Computed values

We ran DFT (r2SCAN) on Ca_{i} in orthorhombic LaInO3 and found that its net spin moment change of the simulation cell after inserting one calcium atom is 0.00 μB.